crystal	case	method	remark	Gibbs free energy change for the reaction at 25 °C [kJ mol⁻¹]
solution-phase reaction H3PO4 + Ge(OH)3(OGeF3) → P(O)(OH)2(OGeF3) + Ge(OH)4 (solvent: water)	undissociated species, c = 1 mol/L, pure H2O as implicit solvent only	ωB97M-V/C-PCM//B3LYP-D4	checked against only a few measurements	18.4